Calculated properties

* amorphous HfO2 with 6.7 OH per nm², reaction [C2H5S2]* + HfCl4 → Cl* + [C2H5S2]HfCl3 at a full inhibitor layer of 1,2-ethanedithiol (bound by ethanedithiol + OH* → C2H5S2* + H2O; 3.3 per nm²), 1.19 nm² cell, gas at 10 Pa: transition-state theory on r2SCAN+rVV10 (remark: not checked against measurements; an unconfirmed saddle; one patch of a glass that a learned potential made; the separated products may be too high; with estimated vibrations) log10 of the net rate per site in s⁻¹, ignoring competing reactions (150 °C) 4.1, log10 of the net rate per site in s⁻¹, ignoring competing reactions (250 °C) 3.9, log10 of the net rate per site in s⁻¹, ignoring competing reactions (350 °C) 3.3
* bare Ru(0001), reaction [C3H4F3S]* + Ru(EtCp)2 → EtCp* + [C3H4F3S]Ru(EtCp) (Ru(EtCp)2 = bis(ethylcyclopentadienyl)ruthenium) at a full inhibitor layer of CF3C2H4SH (bound by CF3C2H4SH → C3H4SF3* + ½ H2; 5.7 per nm²), 1.57 nm² cell: optB88-vdW//r2SCAN+rVV10 (remark: not checked against measurements; an inhibitor lifts off the surface, over an unknown barrier; includes a rearrangement of the surface; its electronic state is in doubt; the top may be a constrained point on the way into the layer) transition-state energy (relative to the separated reactants) 6.66 eV
* pristine TiN(100), reaction MoCl5 → MoCl4* + Cl* at a full inhibitor layer of 1,2-ethanedithiol (bound by ethanedithiol → C2H5S2* + ½ H2; 3.4 per nm²), lateral cell area: 1.78 nm²: rev-vdW-DF2//r2SCAN+rVV10 (remark: not checked against measurements; other bonds change too; the inhibitors move aside, over an unknown barrier; the reference layer relaxed to a lower form; the top may be a constrained point on the way into the layer) transition-state energy (relative to the separated reactants) -1.04 eV, shift of the transition-state energy by the inhibitor (inhibited less uninhibited surface, each at its best site) 3.78 eV
* O-precovered W(110) (θ = 0.5 ML, threefold hollows, 2×1 structure), reaction MoCl5 → MoCl4* + Cl*, supercell area 1.13 nm², p_gas = 10 Pa: transition-state theory on r2SCAN+rVV10 (remark: this method missed its lab check on sticking probabilities; an upper limit; no saddle was found) log10 of the reaction probability per collision (250 °C) 0.0
* amorphous Al₂O₃ slab terminated by 7.2 F per nm², reaction Ru(dmbd)(CO)3 → Ru(dmbd)(CO)2* + CO (Ru(dmbd)(CO)3 = tricarbonyl(2,3-dimethylbutadiene)ruthenium), supercell area 1.11 nm², p_gas = 10 Pa: transition-state theory on HSE06-D3(BJ)//r2SCAN+rVV10 (remark: r2SCAN+rVV10 missed its lab check on sticking probabilities; one patch of a glass that a learned potential made; the slab has a lower form) log10 of the net rate per site in s⁻¹, ignoring competing reactions (150 °C) -5.8, log10 of the net rate per site in s⁻¹, ignoring competing reactions (250 °C) -4.9, log10 of the net rate per site in s⁻¹, ignoring competing reactions (350 °C) -4.2, log10 of the net rate per site in s⁻¹, ignoring competing reactions (450 °C) -3.7
* Cu (111), bare, reaction HfCl4 → HfCl3* + Cl* at a full inhibitor layer of thiophene (bound by thiophene → C4H3S* + ½ H2; 4.7 per nm²), less one molecule per cell,, lateral cell area: 1.48 nm²: r2SCAN+rVV10 (remark: not checked against measurements; an unconfirmed saddle; the inhibitors move aside, over an unknown barrier) transition-state energy (relative to the separated reactants) -0.43 eV, activation barrier (from the adsorbed state) 0.18 eV, shift of the transition-state energy by the inhibitor (inhibited less uninhibited surface, each at its best site) 0.68 eV
* Si₀.₅Ge₀.₅(100)-(2×1) slab with one H adsorbed on each atom of the surface dimers, reaction Si-H* + MoO2Cl2 → Si-(MoO2Cl2·H)*, supercell area 1.22 nm², p_gas = 10 Pa: transition-state theory on optB88-vdW//r2SCAN+rVV10 (remark: r2SCAN+rVV10 missed its lab check on sticking probabilities; one random arrangement of the alloy; with estimated vibrations) Arrhenius activation energy of the reaction from the adsorbed state (250 °C) 0.61 eV, log10 of the rate constant of the reaction from the adsorbed state in s⁻¹ (250 °C) 6.3, log10 of the reverse rate constant in s⁻¹ (250 °C) 5.2, log10 of the forward rate per site in s⁻¹, ignoring the reverse reaction (250 °C) -2.0
* Mo (110), bare, reaction MoO2Cl2 → MoO2Cl* + Cl* at a full inhibitor layer of iodoethane (bound by EtI → C2H5* + I*; 2.6 per nm²), less one molecule per cell,, supercell area 1.54 nm², p_gas = 10 Pa: transition-state theory on rev-vdW-DF2//r2SCAN+rVV10 (remark: not checked against measurements; an upper limit; its electronic state is in doubt; the inhibitors move aside, over an unknown barrier; with estimated vibrations) log10 of the net rate per site in s⁻¹, ignoring competing reactions (250 °C) 4.2, log10 of the net rate per site in s⁻¹, ignoring competing reactions (400 °C) 4.2, log10 of the net rate per site in s⁻¹, ignoring competing reactions (550 °C) 4.1
* Si(110) at 1 ML H coverage (one H on every top-layer Si), reaction Si3H8 → SiH(SiH3)2* + H* (opening one of the surface's Si-Si bonds), lateral cell area: 1.25 nm²: r2SCAN+rVV10 Si-Si distance at the transition state (a bond that the reaction forms) 2.48 Å, H-Si distance at the transition state (a bond that the reaction forms) 1.79 Å, Si-H distance at the transition state (a bond that the reaction breaks) 1.97 Å, Si-Si distance at the transition state (a bond that the reaction breaks) 2.51 Å, lower bound on the transition state's imaginary frequency 621 cm-1
* pristine NiSi(010) in the Pnma setting, where b is the smallest lattice parameter, reaction Mo(CO)6 → Mo(CO)5* + CO*, lateral cell area: 1.13 nm²: optB88-vdW//r2SCAN+rVV10 (remark: r2SCAN+rVV10 missed its lab check on barriers; a lower path may exist; the slab has a lower form) activation barrier (from the adsorbed state) 0.83 eV, transition-state energy (relative to the separated reactants) -0.20 eV
* bare Ge(100), with buckled dimers (p(2×2)) versus amorphous SiO2 with 4.1 OH per nm², initial uptake of (tert-butyl)phosphine with no inhibitor, precursor at 10 Pa: transition-state theory on optB88-vdW//r2SCAN+rVV10 (no better than guessing on published processes) (remark: r2SCAN+rVV10 missed its lab check on sticking probabilities; first steps on ideal surfaces, not a film's selectivity; one patch of a glass that a learned potential made; the limits are for a further step that takes 1 s or no time; the slab has a lower form; this approach missed its lab check on selectivity; uptake on SiO2 may be too low; uptake on bare Ge may be too low) lower limit of log10 of the uptake rate on bare Ge over that on SiO2 (400 °C) 10.4, lower limit of log10 of the uptake rate on bare Ge over that on SiO2 (500 °C) 7.5, lower limit of log10 of the uptake rate on bare Ge over that on SiO2 (600 °C) 7.3, upper limit of log10 of the uptake rate on bare Ge over that on SiO2 (400 °C) 17.0, upper limit of log10 of the uptake rate on bare Ge over that on SiO2 (500 °C) 14.9, upper limit of log10 of the uptake rate on bare Ge over that on SiO2 (600 °C) 13.3
* Cu2O(100) with 5.6 bridging OH per nm² (a model of copper's native oxide), carrying the product of O-H* + WCl5 → O-WCl4* + HCl, H2 adsorbed, 1.43 nm² cell: optB88-vdW//r2SCAN+rVV10 (remark: not checked against measurements) molecular adsorption energy (negative if bound) 0.06 eV
* fully OH-covered 4H-SiC(0001) with one OH on each top Si site, (cyclopentadienyl)tris(dimethylamido)hafnium adsorbed, lateral cell area: 0.98 nm²: transition-state theory on optB88-vdW//r2SCAN+rVV10 (remark: not checked against measurements; on the hexagonally stacked one of this polytype's two terraces) Arrhenius activation energy of molecular desorption (250 °C) 0.86 eV, log10 of the rate constant of molecular desorption in s⁻¹ (150 °C) 8.8, log10 of the rate constant of molecular desorption in s⁻¹ (250 °C) 10.8, log10 of the rate constant of molecular desorption in s⁻¹ (350 °C) 12.1, log10 of the rate constant of molecular desorption in s⁻¹ (450 °C) 13.1
* a-SiO₂ (4.1 OH/nm²), reaction [C6H6O3P]* + Ru(tmm)(CO)3 → [C6H6O3P]Ru(tmm)(CO)2* + CO (Ru(tmm)(CO)3 = tricarbonyl(trimethylenemethane)ruthenium) at a full inhibitor layer of phenylphosphonic acid (bound by PhPO3H2 + OH* → PC6H6O3* + H2O; 3.4 per nm²), supercell area 1.45 nm², p_gas = 10 Pa: transition-state theory on HSE06-D3(BJ)//r2SCAN+rVV10 (remark: not checked against measurements; an unconfirmed saddle; one patch of a glass that a learned potential made; the slab has a lower form; with estimated vibrations) log10 of the net rate per site in s⁻¹, ignoring competing reactions (150 °C) -17.4, log10 of the net rate per site in s⁻¹, ignoring competing reactions (250 °C) -14.4, log10 of the net rate per site in s⁻¹, ignoring competing reactions (350 °C) -12.3
* amorphous Si3N4 with 4.3 NH2 and 4.3 NH per nm², carrying the product of N-H* + MoCp2H2 → N-MoH2(C5H5)* + CpH, H2 adsorbed, lateral cell area: 1.16 nm²: HSE06-D3(BJ)//r2SCAN+rVV10 (remark: not checked against measurements; includes a rearrangement of the surface; one patch of a glass that a learned potential made; the slab has a lower form) molecular adsorption energy (negative if bound) -0.21 eV
* bare TaN(100), cubic phase, distorted, inhibitor layer of ethanol (bound by EtOH → C2H5O* + ½ H2), 1.54 nm² slab cell, inhibitor loading 0.6 molecules/nm²: r2SCAN+rVV10 (remark: its electronic state is in doubt) work function 3.17 eV
* hydroxylated monoclinic ZrO2(-111), with 4.5 bridging OH per nm², carrying the product of Ru(C6H6)(chd) → Ru(C6H6)* + chd, reaction Ru(C6H6)* + H2 → Ru(H2)* + C6H6 (with the co-reactant's H-H bond parted), 1.33 nm² cell, gas at 10 Pa: transition-state theory on rev-vdW-DF2//r2SCAN+rVV10 (remark: not checked against measurements; a lower path may exist) Arrhenius activation energy of the reaction from the adsorbed state (250 °C) 0.71 eV, log10 of the rate constant of the reaction from the adsorbed state in s⁻¹ (250 °C) 5.1, log10 of the reaction probability per collision (250 °C) -13.1
* (0001)-oriented wurtzite ZnO with a hydroxyl-terminated surface carrying 5.6 bridged OH groups/nm², MoO2Cl2 adsorbed on a full inhibitor layer of butanethiol (bound by BuSH + OH* → C4H9S* + H2O; 5.5 per nm²), lateral cell area: 1.44 nm²: optB88-vdW//r2SCAN+rVV10 (remark: not checked against measurements; the polar slab has an unscreened field) molecular adsorption energy (negative if bound) -0.39 eV
* bare Mo(110) versus aminated monoclinic HfO2(001), with 3.8 bridging NH2 and 3.8 bridging OH per nm², initial uptake of MoF6 with no inhibitor, precursor supplied at 10 Pa: transition-state theory on optB88-vdW//r2SCAN+rVV10 (no better than guessing on published processes) (remark: r2SCAN+rVV10 missed its lab check on sticking probabilities; first steps on ideal surfaces, not a film's selectivity; the slab has a lower form; this approach missed its lab check on selectivity; uptake on Mo(110) may be too high) log10 of the uptake rate on Mo(110) over that on nitrided HfO2 (250 °C) 0.2